Calculated properties

According to r²SCAN+rVV10, BSCl in #186 has a bulk modulus K of 45 GPa.

Experimentally, BN (F-43m) has a bulk modulus of 369 GPa (cubic). At the r²SCAN+rVV10 level, boron nitride in #216 shows a bulk modulus K of 395 GPa.

According to DFT-r2SCAN, KAgTa2Si4O14 in P21 has a bulk modulus K of 93 GPa.

According to DFT-PBEsol, Hf4O in #164 has a bulk modulus K of 140 GPa.

At the DFT-r2SCAN level, C15 YCo2 (non-spin-polarized) shows a bulk modulus K of 145 GPa.

At the DFT-r2SCAN level, Ir4ZnGa2Ge3 in #18 shows a bulk modulus K of 185 GPa.

At the DFT-r2SCAN level, Ni4O5 in #87 shows a bulk modulus K of 157 GPa.

According to DFT-PBEsol, BeAl2Se4 in #227 has a bulk modulus K of 78 GPa.

At the r²SCAN+rVV10 level, TmCuZnS3 in #160 shows a bulk modulus K of 84 GPa.

According to r²SCAN+rVV10, Cd2AsI in #31 has a bulk modulus K of 21 GPa.

According to DFT-r2SCAN, Ir2Si3 in #194 has a bulk modulus K of 210 GPa.

At the DFT-r2SCAN level, Nd3Ni2TaO9 in #14 shows a bulk modulus K of 168 GPa.

At the r²SCAN+rVV10 level, RbBaP in P63/mmc shows a bulk modulus K of 32 GPa.

According to DFT-r2SCAN, K4Cu3Zn4Ge3As13 in #146 has a bulk modulus K of 59 GPa.

According to DFT-r2SCAN, V2Os7C in #194 has a bulk modulus K of 380 GPa.

According to r²SCAN+U+rVV10, Cu(BF4)F in #85 has a bulk modulus K of 55 GPa.